DFT-r2SCAN gives a Ga atom (bonded to 4 O; 3.07 Å from the defect) at interstitial H (charge +1; as a hydroxyl; nearest metals Ga at 2.3 Å, Ga at 2.4 Å, Ga at 2.7 Å, Ga at 2.9 Å and Ga at 3.1 Å) in amorphous gallium zinc oxide with an atomic Ga:Zn ratio of 5:1 (remark: such values missed their lab check; a learned potential made the glass) a NQCC C_Q for Ga-71 of 25.6 MHz and an asymmetry ηQ of the quadrupole coupling tensor of 0.23.